Calculated properties

1. monoclinic HfO2 (space group P21/c), Al on Hf's site next to W on Hf's site, charge -2, spin 3/2, about C1 symmetry, nucleus: Hf with 7 O at 1.99 to 2.29 Å, 3.83 Å from the atom with the most spin: HSE06 net spin on the atom (in its Voronoi cell) 0.027 electrons, net s spin on the atom (in its PAW sphere) 0.001 electrons, net p spin on the atom (in its PAW sphere) 0.001 electrons, net d spin on the atom (in its PAW sphere) 0.026 electrons
2. 4H-SiC (space group P63mc), F on C's site next to Ga on Si's site, 4H polytype, charge +1, spin 1/2, on the hexagonal site of Si and the quasi-cubic site of C, about C1 symmetry, nucleus: Si with 3 C at 1.85 to 1.86 Å, with the most spin: PBEsol on HSE06 geometries (remark: this charge is never the stable one) net spin on the atom (in its Voronoi cell) 0.324 electrons
3. HfZrO₄ (space group Pc), Al_{Zr}–V_{O} complex, polar orthorhombic phase, Hf and Zr in alternate (001) planes, charge 0, spin 1/2, on the O site with 2 Hf and 2 Zr at a mean 2.19 Å, about C1 symmetry, nucleus: Zr with 6 O at 2.04 to 2.24 Å, with the most spin: DD-PBE0 on HSE06 geometries net spin on the atom (in its Voronoi cell) 0.347 electrons
4. c-Si, Au_{Si}–Crᵢ complex, charge 0, spin 3/2, about C3v symmetry, nucleus: Si with 3 Si at 2.35 to 2.36 Å, 1 Au at 2.50 Å and 1 Cr at 2.69 Å, 2.69 Å from the atom with the most spin, mean of 3 alike: r²SCAN on HSE06 geometries (remark: may be spin-contaminated; sensitive to the k-mesh) net spin on the atom (in its Voronoi cell) -0.118 electrons